Simulation summary

Compound  System  Method  Integrated spin magnetization in the atom's Voronoi volume [electrons]
c-Si  In on a lattice site adjacent to a vacancy (In_Si–Vac_Si), charge -1, spin 1, about D3d symmetry, nucleus: Si with 4 Si at 2.35 to 2.36 Å, 3.91 Å from the atom with the most spin, mean of 12 alike  DD-PBE0 on HSE06 geometries  0.019